r2SCAN+rVV10 run on Al(100) on top of CoB(210) finished: ideal work of separation = 3.41 J m⁻², minimum atom–atom distance between film and substrate = 2.20 Å, contact potential V_c = -1.13 eV
r2SCAN+rVV10 run on interface between Pt(001) and Sr-terminated SrZrO3(010) (remark: this method failed a lab check: a work of adhesion's change between two substrates) finished: ideal work of separation = 1.50 J m⁻², W_ad (capped at 2γ_metal) = 1.50 J m⁻², contact angle = 114 °
r2SCAN+rVV10 run on rhombohedral LaAlO3(0001) on top of AgScO2(0001) finished: ideal work of separation = 1.62 J m⁻², minimum atom–atom distance between film and substrate = 2.07 Å, interface dipole = 1.60 eV
r2SCAN+rVV10 run on bilayer CrCuP2Se6 finished: normal stiffness = 49.6 GPa/nm, shear-mode force constant per unit area = 11.1 GPa/nm, interlayer gap measured between outermost atom centers = 3.40 Å
r2SCAN+rVV10 with HSE06 band edges run on Y3Al5O12(110)/BaPbO3(001) finished: hole barrier from the film into the substrate = -0.599 eV, electron barrier from the substrate into the film = 5.13 eV
r2SCAN+rVV10 run on Cr3C2(001) on top of cubic CuI(110) finished: minimum atom–atom distance between film and substrate = 2.03 Å, interface dipole = 0.918 eV
HSE06 + SOC run on junction between Si1−xGex (x = 0.375) and Si0.78125Ge0.125Sn0.09375 grown on Si0.5Ge0.5(110) finished: electron barrier from the first layer into the second layer = -0.126 eV, hole barrier from the first layer into the second layer = -0.0726 eV, theoretical energy gap of the first layer = 1.00 eV, theoretical energy gap of the second layer = 0.805 eV
r2SCAN+rVV10 with HSE06 band edges run on ScAl3(110) on top of SrAgP(10-10) (remark: this method failed a lab check: a barrier's change between two metals on one substrate) finished: Schottky barrier to the conduction band = 0.720 eV, Schottky barrier to the valence band = 0.223 eV